- thermal ALD growth of NiAl on the aluminum-terminated (100) surface of NiAl by alternating exposures to Ni(CH2CHCH2)2 (first) and Al(CH3CH(CH2)CH3)3 (second), doses: 10 Pa for 2 s then 100 Pa for 10 s, with 5 s purges: a mean-field microkinetic model on RPBE//rev-vdW-DF2 (worse than guessing on published processes) (remark: this model missed its lab check; growth from the precursor alone may be false; the model has no sink for the precursor's carbon, so any that stays limits growth; no growth of NiAl, with solid C favoured; that may be false, as this functional puts deposition too far uphill; the co-reactant alone keeps depositing its own metal) net Al growth per cycle at 400 °C 0.00 atoms/nm², net Ni growth per cycle at 400 °C 0.00 atoms/nm²
- bare Rh(111) surface, ordered monolayer of the carboxylic acid C5H10O2 (R-COOH → RCOO* + ½ H2, R = butyl), coverage 5.36 molecules nm⁻², 1 per surface cell: r2SCAN+rVV10 on rev-vdW-DF2 geometries (remark: not checked against measurements) average reaction energy per adsorbate (uncoated surface and gas as reference, negative = favourable) -1.28 eV, work function Φ of the uncoated substrate 5.25 eV
- GaAs (F-43m) with Sc replacing 3.12% of the Ga atoms (6.9×10²⁰ cm⁻³), periodically repeated neutral dopants, lattice constants fixed at the undoped r2SCAN values, no SOC: HSE06 on r2SCAN geometries (remark: not checked against measurements) number of itinerant carriers in the host bands per dopant 0.00, calculated undoped band-gap energy E_g0 1.304 eV, calculated E_g between filled and empty bands (doped supercell, sampled k-points) 1.421 eV
- amorphous 3:1:1 indium-gallium-zinc oxide, O atom (neighbours Zn at 1.89 Å (which has 4 O), In at 2.19 Å (6 O), In at 2.21 Å (5 O), In at 2.27 Å (5 O); 3.0 Å from the defect) at an O vacancy (charge 0; the missing O was bonded to 3 In and 1 Zn; nearest metals In at 2.0 Å, In at 2.1 Å, Zn at 2.5 Å, In at 2.7 Å and Zn at 2.9 Å): r2SCAN with a full core hole (remark: such values missed their lab check; a learned potential made the glass; it may ionize in a larger cell) change in oxygen K-edge X-ray absorption onset energy from that of the same atom without the defect -0.84 eV, change in oxygen K-edge X-ray absorption centroid energy from that of the same atom without the defect 0.05 eV
- gas-phase ion-pair formation e⁻ + MgCp(tBu) → MgCp⁻ + tBu⁺ + e⁻: PBE0-D3(BJ)//ωB97X-D3(BJ) (remark: not checked against measurements) thermodynamic threshold energy at 0 K 7.74 eV
- α-cristobalite SiO2(101) surface with 4.9 single silanol groups per nm², band of the bend of CH bonded to two C (mixed with the motion of the slab's own bonds; the 8th highest in wavenumber of 8 such; one mode per cell) at the reacting site after the step O-H* + SiPh(OMe)3 → O-SiPh(OMe)2* + MeOH, simulation cell of 1.6 nm²: rev-vdW-DF2 (remark: such values missed their lab check in r2SCAN+rVV10; the product may have lower forms; less sure, as it couples to atoms that were held) harmonic frequency ω 690 cm-1
- corundum (Al2O3), Si-on-Al substitution next to interstitial O, charge +1, C1 symmetry, local vibrational mode: the highest of 2, an asymmetric O-O-Si stretch: r²SCAN (remark: its lab check passed, but had no case like this) harmonic frequency ω 1145 cm-1, harmonic frequency with the defect's ²⁸Si replaced by ³⁰Si 1142 cm-1, ω_harm (¹⁶O→¹⁸O at defect O) 1108 cm-1, harmonic vibrational frequency with one ¹⁶O atom 1.41 Å from the defect's O replaced by ¹⁸O 1125 cm-1
- tetragonal GeO2, Mo-on-Ge substitution, total magnetic moment 0 μB for q = +2 and 1 μB for q = +1: HSE06 + one-dimensional multiphonon theory (remark: other routes probably dominate; such values missed their lab check badly, and real capture can be far faster) hole-capture cross section of the +1 charge state at 150 K, direct multiphonon process 1.2e-22 cm², hole-capture cross section of the +1 charge state at 450 K, direct multiphonon process 1.4e-21 cm², hole trapping coefficient at room temperature via direct multiphonon emission, trap charge state +1 prior to capture 7.3e-15 cm³/s, local Arrhenius activation energy of the cross-section for capturing a hole at charge +1, near 300 K 0.05 eV
- amorphous In-Ga oxide (In:Ga = 3:1), O atom (neighbours Ga at 1.84 Å (which has 5 O), Ga at 2.01 Å (6 O), In at 2.14 Å (5 O), In at 2.33 Å (5 O); 2.84 Å from the defect) at an O vacancy holding one H (charge +1; as H on metal; the missing O was bonded to 4 In; nearest metals In at 2.2 Å, In at 2.4 Å, In at 2.6 Å, In at 2.7 Å and Ga at 2.9 Å): HSE06 ΔSCF on r2SCAN geometries (remark: not checked against measurements; a learned potential made the glass; without the cell's charged background, about 0.2 eV higher per unit of positive charge) O 1s core-level binding energy shift relative to the O average in the defect-free film 0.52 eV
- S-substituted 4H-SiC (P63mc, 6.25% of C atoms replaced, dopant density 3.0×10²¹ cm⁻³), periodic neutral impurity centers of 3m symmetry, hexagonal site with a first shell of 4 Si, pristine r2SCAN lattice vectors, non-SOC calculation: LAK on r2SCAN geometries (remark: not checked against measurements; the structure may be peculiar to so small a cell; another form is close in energy, and other methods may prefer it; the conduction band edge is ill-defined) E(lowest split CBM level, doped) − E_CBM(undoped) -2.795 eV, fraction of conduction-band-edge spectral weight in the lowest of the split levels 12 %, energy shift on doping of the second-lowest component of the split conduction band minimum -0.299 eV, spectral weight carried by the second-lowest level arising from the conduction-band-edge splitting 16 %, change in energy on doping of the third-lowest component of the split conduction band edge -0.151 eV, share of spectral weight in the third-lowest sublevel of the split CBM 40 %
- gaseous SnCl3(OEt), name: trichloro(ethoxo)tin: G0W0@ωB97X-D3(BJ)//ωB97X-D3(BJ) (remark: not checked against measurements) binding energy of the occupied level numbered 8 from the HOMO, degenerate sets counted once 14.1 eV, binding energy of the occupied level numbered 9 from the HOMO, degenerate sets counted once 15.0 eV, binding energy of the occupied level numbered 10 from the HOMO, degenerate sets counted once 16.1 eV, binding energy of the occupied level numbered 11 from the HOMO, degenerate sets counted once 16.5 eV, binding energy of the occupied level numbered 12 from the HOMO, degenerate sets counted once 17.6 eV, binding energy of the occupied level numbered 13 from the HOMO, degenerate sets counted once 21.0 eV
- (OH + H)/Si0.5Ge0.5(100) (one Si–OH and one Ge–H per dimer, alternate sides of the row), etch step (*Ge)2(*GeH)Si(OH) + HF(g) + HF(g) → (*Ge)(*GeH)SiF(OH) + *GeH + HF(g) (HF breaking the Si-Ge back bond, with a second HF as the proton's relay), cleavage of the 2.39 Å bond of the Si initially coordinated by O at 1.66 Å and Ge at 2.39, 2.39 and 2.46 Å, cell area 1.22 nm²: RPBE//r2SCAN+rVV10 (remark: not checked against measurements; a better way to the gas may need less; one random arrangement of the alloy) desorption energy of the gas-phase product 0.01 eV
- 4H-SiC, B-on-Si substitution next to antisite C on the Si sublattice, 4H polytype, charge 0, spin 1/2, on the quasi-cubic site of Si and the quasi-cubic site of Si, about C1 symmetry, nucleus: B with 3 C at 1.64 Å, part of the defect, 2.64 Å from the atom with the most spin: r2SCAN on HSE06 geometries (remark: in a test radical the isotropic part was over 25% off the all-electron value) ¹¹B isotropic HFCC 1.68 MHz, axial part b of the boron-11 hyperfine tensor (where A∥ = a + 2b) 1.19 MHz
- zircon (ZrSiO4), interstitial H next to interstitial H, charge -1, spin 1/2, about C1 symmetry, nucleus: O with 1 Si at 1.61 Å and 2 Zr at 2.18 to 2.27 Å, 2.27 Å from the atom with the most spin: HSE (remark: this charge is never the stable one) p-orbital spin population in the atom's PAW sphere 0.002 electrons
- calcium-doped monoclinic ZrO2, S.G. P21/c, 3.12% cation-site doping, O-site vacancies 1.56% compensating and 3.12% uncompensated, σ = 0, single SQS configuration, Zr31CaO61: r2SCAN+rVV10 (remark: not checked against measurements; a structure wasn't relaxed in its final electronic state; sensitive to the k-mesh or electronic state) energy difference from the polar Pca2_1 phase, E − E(Pca2_1) -26.7 meV per formula unit
- cassiterite (SnO2), S-on-O substitution, charge +1, spin 1/2, about C2v symmetry, nucleus: Sn with 6 O at 2.04 to 2.08 Å, 4.85 Å from the atom with the most spin, mean of 4 alike: PBEsol on HSE06 geometries (remark: this charge is never the stable one) local spin population from Voronoi analysis 0.000 electrons
- Rh atom dissolved interstitially in amorphous Sc2O3, ensemble mean over amorphous models, lowest-energy site in each: PBEsol on r2SCAN geometries (remark: not checked against measurements; a learned potential made the glass) (+3/+2) thermodynamic transition level above the valence band edge 1.41 eV, (+2/+1) thermodynamic transition level above the valence band edge 1.49 eV, (+1/−1) thermodynamic transition level above the valence band edge 2.49 eV
- Si(100)-(2×1), with one Cl on each dimer atom, S atom (in F2S, which has no bond to the surface; bonded to 2 F) of reacted SF4 (split into F2S (with no bond to the surface) and 2 × F (on Si)), coverage 0.85 per nm²: r2SCAN+rVV10 (remark: other products may be lower) bonded S–F distance 1.60 Å, Δz above the uppermost heavy atom of the adsorbate-free surface 1.6 Å
- reaction Sc(MeCp)3* → Sc(cyclo[C(CH2)CHCHCHCH])(MeCp)2* + H* on Sc/Si-terminated ScSi(010) (axes c < a < b): harmonic transition-state theory on optB88-vdW//rev-vdW-DF2 (remark: the same calculation in rev-vdW-DF2 missed its lab check on barriers) log10 of the fraction of gas-phase collisions with the surface that lead to reaction at 300 °C 0.0
- 2H-MoS2 (P63/mmc) with F on 6.25% of the S sites (2.3×10²¹ cm⁻³), bulk layered crystal, periodic array of neutral dopants, at the undoped r2SCAN+rVV10 lattice, site symmetry m, no spin-orbit coupling: LAK on r2SCAN+rVV10 geometries (remark: not checked against measurements; another form is close in energy, and other methods may prefer it) E_K − E_c in the undoped host 0.039 eV, change upon doping in the energy offset of the K conduction valley from the CBM -0.034 eV
- bulk MgO (Fm-3m), etch reaction MgO(s) + 2 HCl(g) + THF(g) → MgCl2(THF)(g) + H2O(g): r2SCAN+rVV10 overall reaction energy, normalized per atom removed 0.16 eV
- monoclinic ZrO2 (P21/c), F on O's site next to Hf on Zr's site, charge +1, on the O site with 3 Zr at 2.05 to 2.16 Å, atom: F with 1 Hf at 2.15 Å, 2 Zr at 2.21 to 2.31 Å and 6 O at 2.51 to 2.78 Å, part of the defect: r²SCAN ground-state q_Bader(F) -0.80 e
- V_As near the In0.5Al0.5As/In0.5Ga0.5As(001) interface, with the In0.5Al0.5As pseudomorphic, 2.2 Å from interface 1 on the In0.5Al0.5As side, at a site with 2 Al and 2 In nearest neighbours: HSE (remark: one site in one model) net spin magnetic moment in charge state -1 0.00 μ_B, shortest interatomic distance across the vacant site, Al-In, for charge state q = -1 2.94 Å
- amorphous In-Ga-O with In:Ga = 1:2, Ga atom (bonded to 6 O; 3.94 Å from the defect) at interstitial H (charge +1; as a hydroxyl; nearest metals Ga at 2.6 Å, Ga at 2.6 Å, Ga at 2.7 Å, Ga at 3.1 Å and In at 3.3 Å): LAK on r2SCAN geometries (remark: such values missed their lab check; a learned potential made the glass; includes a lasting rearrangement of the glass) nuclear quadrupole coupling constant C_Q of ⁷¹Ga 8.5 MHz